DFT results

Formula  Symmetry  Functional  Result
ordered NaFeSe0.5S1.5  P2_1  r2SCAN  altermagnetic (AM) stabilisation energy ΔE = min(E_non-AM) − min(EAM) 76.8 meV per magnetic atom; mean altermagnetic band splitting 0.032 eV; maximum altermagnetic splitting ΔE_max 0.16 eV
LuLaSe2  R-3m  r2SCAN  volume per atom 25.1 Å³ per atom